HSE06 on r2SCAN geometries gives a Ga atom (bonded to 4 O at 1.84 to 1.88 Å) in non-crystalline InGaZnO4 (defect-free, quenched sample 2) (remark: such values missed their lab check; a learned potential made the glass) a quadrupole coupling C_Q of ⁷¹Ga of -15.9 MHz.